[r2SCAN+rVV10] monoclinic Hf2MoO7 (P21/c): ρ = 7.79 g/cc, signed distance to the hull of all other phases (positive above) = 24 meV/atom, cohesive energy (E_coh) = 7.07 eV per atom
[r2SCAN] tetragonal CaNi4Ga2 (P42/mnm): ρ = 7.01 g/cc, signed distance to the hull of all other phases (positive above) = 54 meV/atom, cohesive energy (E_coh) = 4.10 eV per atom, DOS at the Fermi level = 0.58 per eV per atom